(0001)-oriented α-Al2O3 with its surface hydroxylated to 15.3 bridging OH per nm², Cl atom (bonded to Al; accepting an H bond from O; Cl-Al 2.15 Å; one of 2 alike) of intact adsorbed Al2Cl6, surface concentration Γ = 0.73 nm⁻² by PBEsol ΔSCF on r2SCAN+rVV10 geometries (remark: not checked against measurements; partly dissociated, with a bond stretched by over 18%) => ΔBE(Cl 2p3/2) vs. Cl bonded to Al in Al2Cl6(g) -3.36 eV